We ran G0W0@ωB97X-D3(BJ)//ωB97X-D3(BJ) on gaseous PbF2 (name: lead difluoride) and found that its vertical ionization energy from occupied level 1 (counted from the HOMO, degenerate levels as one) is 11.7 eV.